Co-Pt-Ni compound CoPtNi (P2/m, monoclinic) by vdW-DF-cx => calculated bandgap energy 0.0 eV